Computed values

monoclinic scandium zirconium sulfide Sc7Zr2S11 (C2/m, No. 12) by r2SCAN+rVV10 -> volume change on Li uptake down to 0.05 V 91 %